We ran r²SCAN on Ba on In's site in ZnInGaO4 in R3m and found that its unpaired electron number in the q = 0 state is 1 and its unpaired electron number in the q = -1 state is 0.0.
We ran r²SCAN on a Ge dopant on a Ti site in anatase O2Ti in I4_1/amd, No. 141 and found that its unpaired electron number in the q = +2 state is 0.0, its unpaired electron number in the q = +1 state is 1 and its unpaired electron number in the q = 0 state is 0.0.
We ran r²SCAN+rVV10 on a W interstitial defect in wurtzite CdSe (remark: the spin is unsure; a lower state may be missing) and found that its unpaired electron number in the q = +3 state is 3, its unpaired electron number in the q = +2 state is 2, its local magnetic moment on the W atom in charge state +3, within its PAW sphere is 2.54 μB and its local magnetic moment on the W atom in charge state +2, within its PAW sphere is 1.84 μB.
We ran r²SCAN on a C interstitial defect in CaF2 in Fm-3m, No. 225 (remark: the spin is unsure; a lower state may be missing; the guest may have taken a host atom's site) and found that its unpaired electron number in the q = +4 state is 0.0.
When an As dopant on a Zr site in O4SiZr in I4_1/amd, No. 141 is calculated with r²SCAN, the unpaired electron number in the q = +1 state is 0.0, the unpaired electron number in the q = 0 state is 1 and the unpaired electron number in the q = -1 state is 0.0.
When an As dopant on a N site in ordered In0.125Al0.875N in Cm, No. 8 (ordered alloy, Wyckoff position 2a, coordinated by 4 Al at an average distance of 1.94 Å) is calculated with r²SCAN (remark: the spin is unsure), the unpaired electron number in the q = +6 state is 0.0, the unpaired electron number in the q = +1 state is 1, the unpaired electron number in the q = 0 state is 0.0 and the local magnetic moment on the As atom in charge state +1, within its PAW sphere is 0.30 μB.
We ran r²SCAN on Ta on Si's site in diamond cubic Si in Fd-3m (remark: the spin is unsure) and found that its unpaired electron number in the q = +1 state is 0.0, its unpaired electron number in the q = 0 state is 1, its unpaired electron number in the q = -1 state is 2, its local magnetic moment on the Ta atom in charge state 0, within its PAW sphere is 0.55 μB and its local magnetic moment on the Ta atom in charge state -1, within its PAW sphere is 0.96 μB.
When a Ti interstitial defect in Al5O12Y3 garnet is calculated with r²SCAN (remark: the spin is unsure; a lower state may be missing), the unpaired electron number in the q = +4 state is 0.0, the unpaired electron number in the q = +3 state is 1, the unpaired electron number in the q = +2 state is 2, the unpaired electron number in the q = +1 state is 3, the unpaired electron number in the q = 0 state is 2 and the local magnetic moment on the Ti atom in charge state +3, within its PAW sphere is 0.86 μB.